Calculated properties

defect chalcopyrite zinc indium selenide, +2.25% biaxial strain in the (001) plane, other dimensions held | LDA | calculated band gap 0.8 eV [measured: unstrained ZnIn2Se4 (defect chalcopyrite, I-4): band gap 1.82 eV (298 K)]